At the DFT-r2SCAN level, ZnGaPS [R3m] shows a density ρ of 4.12 g/cc and an atomization energy per atom of 3.39 eV atom⁻¹.
At the DFT-HSE06 level, beta-NaFeO2-type MgSiN2 shows a calculated band gap Eg of 5.55 eV. As measured, it has a band gap of 5.6 eV (X-ray emission and absorption).
According to Boltzmann equation in r²SCAN, zinc-blende GaAs [F-43m] (temperature: 900) has a directionally averaged lattice thermal conductivity κL at 900 K from the r2SCAN phonon BTE of 11.80 W/(m·K), a minimum over directions of the lattice thermal conductivity κl at 900 K from r2SCAN Boltzmann transport of 11.80 W/(m·K), a ratio of largest to smallest principal lattice thermal conductivity at 900 K from the phonon Boltzmann equation at the r²SCAN level of 1.00, a mean relative phonon linewidth at 900 K (BTE, r2SCAN) of 2.00 % and a relative coherence contribution to the lattice thermal conductivity at 900 K (BTE, r2SCAN) of 0.93 %.
At the DFT-r2SCAN level, Mg3Ga [Pm-3m] shows a mean atomic volume of 20.0 A^3/atom.
According to HSE06 with spin-orbit coupling, SrBiS2F [P4/nmm, tetragonal] has a signed inversion gap at the HSE06 level (positive if normal, negative if inverted) of 4.39 eV, a HSE06 band gap including spin–orbit coupling of 0.70 eV and a topological energy gap from the HSE06 hybrid functional of 0.00 eV.
At the DFT-r2SCAN level, the (0 0 1) facet of tin molybdenum oxide Sn2MoO6 [P2_1/c, monoclinic] shows a surface formation energy of 0.51 J m⁻².
At the DFT-HSE06 level, Cu2HgSnTe2Se2 [C2, monoclinic] (temperature: 300) shows a 4ph share of the total scattering rate of heat-carrying phonons at 300 K (HSE06 phonon BTE) of 21.7 % and a thermal-conductivity-weighted median phonon mean free path at 300 K from HSE06 BTE calculations of 107.6 nm.
According to DFT-r2SCAN, the barium rhenium nitride BaReN3 [C2/c, monoclinic] has an electron DOS mass of 2.68 m0, a hole density-of-states effective mass of 6.21 m0, a minimum CB to CB+1 separation ΔE_min around the CBM of 0.08 eV, an electron effective mass in the lightest direction of 1.64 m0, a maximum directional electron effective mass of 5.91 m0 and an absolute CBM offset between spin channels of 0.00 eV.
According to DFT-r2SCAN, Ti2Mo intermetallic [I4/mmm, tetragonal] (remark: the magnetic order is undecided) has a magnetic moment per atom of 0.29 μB/atom.
At the DFT-r2SCAN level, the niobium arsenide NbAs [Pnma, orthorhombic] shows a formation energy of -0.72 eV atom⁻¹.
According to r²SCAN+D4, CuAlGeS4 [I-4, tetragonal] has a mean atomic volume of 19.8 A^3/atom.
According to rev-vdW-DF2, Bi3GeSe6 [R3, rhombohedral] has a mean atomic volume of 29.4 A^3/atom.
At the DFT-r2SCAN level, the cesium protactinium fluoride Cs2PaF6 [Cmcm, orthorhombic] shows a density ρ of 5.62 g/cc, an E_compound − E_competing phases of -21 meV/atom and an atomization energy per atom of 5.15 eV atom⁻¹.
At the r²SCAN+rVV10 level, TlGe3SbTe5 [R3m, rhombohedral] shows a formation energy of -0.11 eV atom⁻¹.
At the DFT-r2SCAN level, the (1 0 0) facet of erbium iridium germanide ErIrGe [Pnma, orthorhombic] shows a surface formation energy of 1.56 J m⁻².
At the DFT-r2SCAN level, PrRuAl4 intermetallic [Pmma, orthorhombic] shows a formation energy of -0.61 eV atom⁻¹.
At the DFT-r2SCAN level, the (2 1 0) facet of Fe11Co5 intermetallic [P4/mmm, tetragonal] shows a surface formation energy of 2.82 J m⁻².
According to r²SCAN, with independent particles, the erbium nickel silicide ErNi2Si2 [I4/mmm, tetragonal] has a film extinction coefficient at 365 nm of 1.96 and a thin-film refractive index (n) at λ = 365 nm of 2.49.
At the DFT-HSE06 level, HgCrTeO6 [C2/c, monoclinic] shows a calculated band gap Eg of 2.85 eV.
According to DFT-r2SCAN, the scandium hafnium nitride ScHf4N4 [I4/m, tetragonal] has a hyperbolic bandwidth of 0.00 eV, a C* value in CIELAB colour space of 6, a CIELAB L* of 84, a redness (a*) of -3, a b* (yellowness/blueness) of 5 and a lowest principal plasma energy of 3.94 eV.
According to Boltzmann equation in r²SCAN, NaTmGeO4 [Pnma, orthorhombic] has a relative coherence contribution to the lattice thermal conductivity at 300 K (BTE, r2SCAN) of 5.58 %, a ratio of largest to smallest principal lattice thermal conductivity at 300 K from the phonon Boltzmann equation at the r²SCAN level of 1.53, a minimum over directions of the lattice thermal conductivity κl at 300 K from r2SCAN Boltzmann transport of 4.22 W/(m·K), a mean relative phonon linewidth at 300 K (BTE, r2SCAN) of 1.98 % and a κl,avg at T = 300 K (r²SCAN) of 5.16 W/(m·K).
According to r²SCAN+rVV10, harmonic, the cesium vanadium oxide CsV3O8 [P2_1/m, monoclinic] has a minimum r2SCAN phonon frequency at cell-doubling zone-boundary points (negative if imaginary) of 20 cm^-1, a highest Γ-point phonon frequency without LO-TO splitting (r2SCAN) of 1048 cm^-1, a r2SCAN wavenumber of the lowest Γ-point optical phonon (negative when imaginary) of 48 cm^-1, a phonon DOS centroid (r2SCAN) of 398 cm^-1, an E_ZPE (r2SCAN) of 73.9 meV/atom and a high-to-low edge ratio of the lowest-lying vibrational band gap at the r2SCAN level (1 if no gap opens) of 1.2.
At the DFT-r2SCAN level, the silver copper gallium selenide AgCuGa2Se4 [I-4, tetragonal] shows a κL along a at 300 K (BTE, r2SCAN) of 2.20 W/(m·K), a component of the lattice thermal conductivity tensor along b at 300 K (DFT-r2SCAN, BTE) of 2.20 W/(m·K), a lattice thermal conductivity along the c axis at 300 K (BTE, r2SCAN) of 2.04 W/(m·K), a MFP below which phonons contribute 50% of κ_lat at 300 K (r²SCAN, BTE) of 75.4 nm, a r2SCAN-BTE orientationally averaged lattice thermal conductivity at 300 K in the isotopically pure limit of 2.16 W/(m·K) and a four-phonon contribution to the total scattering rate of heat-carrying phonons at 300 K (BTE, r2SCAN) of 20.0 %.
According to HSE06+D3, ordered Hg0.8Zn0.2Se [R3m, rhombohedral] has a mean atomic volume of 26.9 A^3/atom.